| crystal | method | remark | result |
|---|---|---|---|
| TeO₂(101) deposited on ThNiSn(100) | r²SCAN+rVV10 | - | W_sep 1.88 J m⁻²; minimum interfacial distance 1.93 Å |
| a-Al₀.₈Zr₀.₂O₁.₁₆N₀.₂₉ deposited on 4H-SiC | r²SCAN with hybrid band edges | a learned potential made the glass | valence-edge offset (barrier for holes) 1.939 eV |
| TaIr on 4H-SiC(0001) | r2SCAN meta-GGA | - | energy per unit interface area 0.72 J m⁻² |
| AgAlS₂(110) deposited on In₄Se₃(100) | r²SCAN+rVV10 | - | W_sep 1.06 J m⁻²; minimum interfacial distance 2.41 Å; interface dipole -0.02 eV |
| NbCrN on top of ZnO(0001) | r²SCAN with HSE06 band edges | this method failed its lab check | Schottky barrier to the conduction band -0.65 eV; Schottky barrier to the valence band 3.15 eV |
| β-(AlₓGa₁₋ₓ)₂O₃ (x = 0.375)/β-(AlₓGa₁₋ₓ)₂O₃ (x = 0.625) heterojunction (substrate: β-Al₁.₂₅Ga₀.₇₅O₃(001)) | a dielectric-dependent hybrid + spin-orbit coupling | this method failed a lab check: barrier for holes | valence band step from β-Al₁.₂₅Ga₀.₇₅O₃ to β-Al₀.₇₅Ga₁.₂₅O₃ 0.137 eV |
| Ti(0001) on CaF2(111) (fluorite structure) | r²SCAN+rVV10 | - | interfacial spacing d 2.29 Å |
| TaV₂ on top of GaN(10-10) | r2SCAN meta-GGA | - | energy per unit interface area -0.03 J m⁻² |
| AgInSe₂(103)/CuAlTe₂(103) heterojunction, coincidence cell 2 | r²SCAN+rVV10 with dielectric-dependent hybrid r²SCAN band edges | not checked against measurements | valence band step from CuAlTe₂ to AgInSe₂ -0.57 eV; conduction band step from CuAlTe₂ to AgInSe₂ -1.76 eV |
| Co₂FeAl(111) deposited on Ag₂BaGeS₄(100) | r²SCAN+rVV10 | - | minimum interfacial distance 2.16 Å; interface dipole -0.87 eV |
| Zn(0001) deposited on BaSe(100) | r²SCAN+rVV10 | this method failed a lab check: work of separation | W_sep 0.68 J m⁻² |
| MnIr(112) deposited on CaPtO₃(110) | r²SCAN+rVV10 | this method failed a lab check: work of separation | W_sep 3.62 J m⁻² |